First-principles data

Task: estimate the DFT (r2SCAN) result for the 12 O atoms (those within 4 Å of the defect) at interstitial H (charge -1; as H on metal; nearest metals Ga at 1.5 Å, In at 2.3 Å, In at 2.9 Å, In at 3.1 Å and In at 3.3 Å) in non-crystalline In–Ga–Zn oxide with [In]:[Ga]:[Zn] = 2:1:1 (remark: not checked against measurements; a learned potential made the glass; usually not the lowest form at this charge; includes a lasting rearrangement of the glass; without the cell's charged background, about 0.2 eV higher per unit of positive charge).
Answer: mean initial-state O 1s binding-energy shift (relative to the same atoms without the defect) 0.16 eV

Task: estimate the DFT (r2SCAN) result for the 9 O atoms (those within 4 Å of the defect) at an O vacancy holding one H (charge +1; as H on metal; the missing O was bonded to 2 In and 1 Ga; nearest metals Ga at 1.5 Å, In at 2.2 Å, In at 2.7 Å, Ga at 3.5 Å and Ga at 3.6 Å) in amorphous InGaZnO4 cooled from the melt at 270 K/ps (remark: not checked against measurements; a learned potential made the glass; without the cell's charged background, about 0.2 eV higher per unit of positive charge).
Answer: mean initial-state O 1s binding-energy shift (relative to the same atoms without the defect) 0.01 eV